DFT results

At the r2SCAN+SOC level, CaCu5-type LaCu5 (geometry optimized at the r²SCAN level) shows a Sharvin conductance per unit area through the (0001) plane of 0.893 ×10¹⁵ S/m², a Sharvin conductance per unit area through the (10-10) plane of 0.570 ×10¹⁵ S/m², a Sharvin conductance per unit area through the (11-20) plane of 0.582 ×10¹⁵ S/m² and a Sharvin conductance per unit area through the (10-11) plane of 0.819 ×10¹⁵ S/m².
At the PBEsol level, ScRh3C [Pm-3m] (geometry optimized at the r²SCAN level) (remark: its Fermi surface is small, so slight doping could change this greatly) shows a Sharvin conductance per unit area through the (001) plane of 0.0498 ×10¹⁵ S/m², a Sharvin conductance per unit area through the (110) plane of 0.0458 ×10¹⁵ S/m² and a Sharvin conductance per unit area through the (111) plane of 0.0456 ×10¹⁵ S/m².
According to PBEsol, LuHCl [R-3m] (r2SCAN structure) (remark: without dispersion, so weakly bound layers or chains may lie too far apart) has a Sharvin conductance per unit area through the (0001) plane of 0.0200 ×10¹⁵ S/m², a Sharvin conductance per unit area through the (10-10) plane of 0.138 ×10¹⁵ S/m², a Sharvin conductance per unit area through the (11-20) plane of 0.137 ×10¹⁵ S/m² and a Sharvin conductance per unit area through the (10-11) plane of 0.137 ×10¹⁵ S/m².
At the LAK level, Ru5Si3 [Pbam] (r2SCAN structure, axes c < a < b) shows a Sharvin conductance per unit area through the (001) plane of 0.604 ×10¹⁵ S/m², a Sharvin conductance per unit area through the (100) plane of 0.390 ×10¹⁵ S/m², a Sharvin conductance per unit area through the (010) plane of 0.354 ×10¹⁵ S/m², a Sharvin conductance per unit area through the (110) plane of 0.379 ×10¹⁵ S/m², a Sharvin conductance per unit area through the (101) plane of 0.559 ×10¹⁵ S/m² and a Sharvin conductance per unit area through the (011) plane of 0.582 ×10¹⁵ S/m².
At the r2SCAN+SOC level, LaRe2Si2 [Imma] (structure optimized with r2SCAN, axes chosen so that c > b > a) shows a Sharvin conductance per unit area through the (111) plane of 0.261 ×10¹⁵ S/m².
At the HSE06 level, ZrB12 [Fm-3m] (r2SCAN structure) shows a Sharvin conductance per unit area through the (001) plane of 0.506 ×10¹⁵ S/m², a Sharvin conductance per unit area through the (110) plane of 0.578 ×10¹⁵ S/m² and a Sharvin conductance per unit area through the (111) plane of 0.595 ×10¹⁵ S/m².
According to LAK, Pd3B [Pnma] (r2SCAN cell and atomic positions, with b > a > c) has a Sharvin conductance per unit area through the (001) plane of 0.611 ×10¹⁵ S/m², a Sharvin conductance per unit area through the (100) plane of 0.461 ×10¹⁵ S/m², a Sharvin conductance per unit area through the (010) plane of 0.615 ×10¹⁵ S/m², a Sharvin conductance per unit area through the (110) plane of 0.532 ×10¹⁵ S/m², a Sharvin conductance per unit area through the (101) plane of 0.559 ×10¹⁵ S/m² and a Sharvin conductance per unit area through the (011) plane of 0.629 ×10¹⁵ S/m².
According to LAK, C15 LaIr2 (geometry optimized at the r²SCAN level) has a Sharvin conductance per unit area through the (001) plane of 0.243 ×10¹⁵ S/m², a Sharvin conductance per unit area through the (110) plane of 0.224 ×10¹⁵ S/m² and a Sharvin conductance per unit area through the (111) plane of 0.224 ×10¹⁵ S/m².
At the HSE06 level, A15 Nb3Os [Pm-3n] (r2SCAN structure) shows a Sharvin conductance per unit area through the (001) plane of 0.637 ×10¹⁵ S/m², a Sharvin conductance per unit area through the (110) plane of 0.689 ×10¹⁵ S/m² and a Sharvin conductance per unit area through the (111) plane of 0.721 ×10¹⁵ S/m².
At the LAK level, A15 Mo3Ge [Pm-3n] (r2SCAN structure) shows a Sharvin conductance per unit area through the (001) plane of 0.827 ×10¹⁵ S/m², a Sharvin conductance per unit area through the (110) plane of 0.788 ×10¹⁵ S/m² and a Sharvin conductance per unit area through the (111) plane of 0.789 ×10¹⁵ S/m².
At the HSE06 level, Ba3CrN3 [P6_3/m] (geometry optimized at the r²SCAN level) (remark: the structure isn't fully relaxed) shows a Sharvin conductance per unit area through the (0001) plane of 0.129 ×10¹⁵ S/m², a Sharvin conductance per unit area through the (10-10) plane of 0.0128 ×10¹⁵ S/m², a Sharvin conductance per unit area through the (11-20) plane of 0.0126 ×10¹⁵ S/m² and a Sharvin conductance per unit area through the (10-11) plane of 0.103 ×10¹⁵ S/m².
According to LAK, TaOsTe4 [Pmn2_1] (structure optimized with r2SCAN, axes chosen so that c > b > a) (remark: without dispersion, so weakly bound layers or chains may lie too far apart) has a Sharvin conductance per unit area through the (001) plane of 0.0380 ×10¹⁵ S/m², a Sharvin conductance per unit area through the (100) plane of 0.194 ×10¹⁵ S/m², a Sharvin conductance per unit area through the (010) plane of 0.0758 ×10¹⁵ S/m², a Sharvin conductance per unit area through the (110) plane of 0.187 ×10¹⁵ S/m², a Sharvin conductance per unit area through the (101) plane of 0.188 ×10¹⁵ S/m² and a Sharvin conductance per unit area through the (011) plane of 0.0651 ×10¹⁵ S/m².
At the LAK level, rock-salt HfN [Fm-3m] (r2SCAN structure) shows a Sharvin conductance per unit area through the (001) plane of 1.06 ×10¹⁵ S/m², a Sharvin conductance per unit area through the (110) plane of 1.15 ×10¹⁵ S/m² and a Sharvin conductance per unit area through the (111) plane of 1.18 ×10¹⁵ S/m².
At the r2SCAN+SOC level, BaCu [P6_3/mmc] (geometry optimized at the r²SCAN level) (remark: without dispersion, so weakly bound layers or chains may lie too far apart) shows a Sharvin conductance per unit area through the (0001) plane of 0.199 ×10¹⁵ S/m², a Sharvin conductance per unit area through the (10-10) plane of 0.222 ×10¹⁵ S/m², a Sharvin conductance per unit area through the (11-20) plane of 0.220 ×10¹⁵ S/m² and a Sharvin conductance per unit area through the (10-11) plane of 0.229 ×10¹⁵ S/m².
According to PBEsol, TiOsGe [Ima2] (r2SCAN structure, axes c < a < b) has a Sharvin conductance per unit area through the (111) plane of 0.175 ×10¹⁵ S/m².
According to r2SCAN+SOC, SrIrP [P213] (r2SCAN structure) has a Sharvin conductance per unit area through the (001) plane of 0.178 ×10¹⁵ S/m², a Sharvin conductance per unit area through the (110) plane of 0.187 ×10¹⁵ S/m² and a Sharvin conductance per unit area through the (111) plane of 0.197 ×10¹⁵ S/m².
According to PBEsol, Heusler Cu2TiIn [Fm-3m] (geometry optimized at the r²SCAN level) has a Sharvin conductance per unit area through the (001) plane of 0.566 ×10¹⁵ S/m², a Sharvin conductance per unit area through the (110) plane of 0.601 ×10¹⁵ S/m² and a Sharvin conductance per unit area through the (111) plane of 0.640 ×10¹⁵ S/m².
At the HSE06 level, skutterudite LaOs4Sb12 (geometry optimized at the r²SCAN level) shows a Sharvin conductance per unit area through the (001) plane of 0.194 ×10¹⁵ S/m², a Sharvin conductance per unit area through the (110) plane of 0.202 ×10¹⁵ S/m² and a Sharvin conductance per unit area through the (111) plane of 0.209 ×10¹⁵ S/m².
According to r²SCAN, Hf2In5 [P4/mbm] (geometry optimized at the r²SCAN level) has a Sharvin conductance per unit area through the (001) plane of 0.549 ×10¹⁵ S/m², a Sharvin conductance per unit area through the (100) plane of 0.217 ×10¹⁵ S/m², a Sharvin conductance per unit area through the (110) plane of 0.206 ×10¹⁵ S/m², a Sharvin conductance per unit area through the (101) plane of 0.531 ×10¹⁵ S/m² and a Sharvin conductance per unit area through the (111) plane of 0.514 ×10¹⁵ S/m².
At the HSE06 level, δ′-Al3Li (remark: not checked against measurements) shows a Sharvin conductance per unit area through the (001) plane of 0.903 ×10¹⁵ S/m², a Sharvin conductance per unit area through the (110) plane of 0.915 ×10¹⁵ S/m², a Sharvin conductance per unit area through the (111) plane of 0.888 ×10¹⁵ S/m² and a ⟨G/A⟩ in the ballistic limit, averaged over all plane normals of 0.908 ×10¹⁵ S/m².
According to HSE06, YPd2Si [Pnma] (r2SCAN-relaxed structure, c < b < a) has a Sharvin conductance per unit area through the (001) plane of 0.162 ×10¹⁵ S/m², a Sharvin conductance per unit area through the (100) plane of 0.219 ×10¹⁵ S/m², a Sharvin conductance per unit area through the (010) plane of 0.325 ×10¹⁵ S/m², a Sharvin conductance per unit area through the (110) plane of 0.269 ×10¹⁵ S/m², a Sharvin conductance per unit area through the (101) plane of 0.198 ×10¹⁵ S/m² and a Sharvin conductance per unit area through the (011) plane of 0.239 ×10¹⁵ S/m².
According to PBEsol, TiSi2-type titanium digermanide (structure optimized with r2SCAN, axes chosen so that c > b > a) has a Sharvin conductance per unit area through the (111) plane of 0.544 ×10¹⁵ S/m².
According to r²SCAN, WCoP [Pnma] (r2SCAN structure, axes b < a < c) has a Sharvin conductance per unit area through the (111) plane of 0.380 ×10¹⁵ S/m².
At the LAK level, Li2Pd3B [P4_332] (geometry optimized at the r²SCAN level) shows a Sharvin conductance per unit area through the (001) plane of 0.311 ×10¹⁵ S/m², a Sharvin conductance per unit area through the (110) plane of 0.311 ×10¹⁵ S/m² and a Sharvin conductance per unit area through the (111) plane of 0.314 ×10¹⁵ S/m².
According to LAK, L12 Mg3In (remark: not checked against measurements) has a Sharvin conductance per unit area through the (001) plane of 0.771 ×10¹⁵ S/m², a Sharvin conductance per unit area through the (110) plane of 0.789 ×10¹⁵ S/m², a Sharvin conductance per unit area through the (111) plane of 0.782 ×10¹⁵ S/m² and a ⟨G/A⟩ in the ballistic limit, averaged over all plane normals of 0.784 ×10¹⁵ S/m².
According to LAK, KAu4In2 [I4/mcm] (r2SCAN structure) has a Sharvin conductance per unit area through the (001) plane of 0.580 ×10¹⁵ S/m², a Sharvin conductance per unit area through the (100) plane of 0.294 ×10¹⁵ S/m², a Sharvin conductance per unit area through the (110) plane of 0.286 ×10¹⁵ S/m², a Sharvin conductance per unit area through the (101) plane of 0.477 ×10¹⁵ S/m² and a Sharvin conductance per unit area through the (111) plane of 0.428 ×10¹⁵ S/m².
At the r²SCAN level, C15 ScNi2 (geometry optimized at the r²SCAN level) shows a Sharvin conductance per unit area through the (001) plane of 0.517 ×10¹⁵ S/m², a Sharvin conductance per unit area through the (110) plane of 0.537 ×10¹⁵ S/m² and a Sharvin conductance per unit area through the (111) plane of 0.551 ×10¹⁵ S/m².
At the PBEsol level, SrAg2Ge2 [I4/mmm] (r2SCAN structure) shows a Sharvin conductance per unit area through the (001) plane of 0.580 ×10¹⁵ S/m², a Sharvin conductance per unit area through the (100) plane of 0.427 ×10¹⁵ S/m², a Sharvin conductance per unit area through the (110) plane of 0.432 ×10¹⁵ S/m², a Sharvin conductance per unit area through the (101) plane of 0.455 ×10¹⁵ S/m² and a Sharvin conductance per unit area through the (111) plane of 0.442 ×10¹⁵ S/m².
At the LAK level, LaRhIn5 [P4/mmm] (geometry optimized at the r²SCAN level) shows a Sharvin conductance per unit area through the (001) plane of 0.308 ×10¹⁵ S/m², a Sharvin conductance per unit area through the (100) plane of 0.390 ×10¹⁵ S/m², a Sharvin conductance per unit area through the (110) plane of 0.424 ×10¹⁵ S/m², a Sharvin conductance per unit area through the (101) plane of 0.383 ×10¹⁵ S/m² and a Sharvin conductance per unit area through the (111) plane of 0.405 ×10¹⁵ S/m².
According to LAK, Zr6PtSb2 [P-62m] (geometry optimized at the r²SCAN level) has a Sharvin conductance per unit area through the (0001) plane of 0.725 ×10¹⁵ S/m², a Sharvin conductance per unit area through the (10-10) plane of 0.187 ×10¹⁵ S/m², a Sharvin conductance per unit area through the (11-20) plane of 0.188 ×10¹⁵ S/m² and a Sharvin conductance per unit area through the (10-11) plane of 0.642 ×10¹⁵ S/m².
At the HSE06 level, ScRhSi [Pnma] (r2SCAN-optimized geometry with lattice parameters b < a < c) shows a Sharvin conductance per unit area through the (001) plane of 0.217 ×10¹⁵ S/m², a Sharvin conductance per unit area through the (100) plane of 0.170 ×10¹⁵ S/m², a Sharvin conductance per unit area through the (010) plane of 0.273 ×10¹⁵ S/m², a Sharvin conductance per unit area through the (110) plane of 0.250 ×10¹⁵ S/m², a Sharvin conductance per unit area through the (101) plane of 0.208 ×10¹⁵ S/m² and a Sharvin conductance per unit area through the (011) plane of 0.269 ×10¹⁵ S/m².
According to r²SCAN, C15b MgCu4Sn (geometry optimized at the r²SCAN level) has a Sharvin conductance per unit area through the (001) plane of 0.314 ×10¹⁵ S/m², a Sharvin conductance per unit area through the (110) plane of 0.329 ×10¹⁵ S/m² and a Sharvin conductance per unit area through the (111) plane of 0.315 ×10¹⁵ S/m².